Calculated properties

PBE+D3(BJ) predicts that hexagonal AlB3N4 (P-6m2) (1.5 GPa) has a calculated band-gap energy of 2.14 eV.
LDA predicts that orthorhombic MgCrPBr (Pmm2) has a N(E) within ~0.2 eV of EF of 0.371 states/eV per atom, a Fermi-surface average of vF of 3.069 10⁵ m/s, a spin polarisation in the vicinity of the Fermi level of 99.72 % and a maximum site-projected spin moment of 3.592 μB.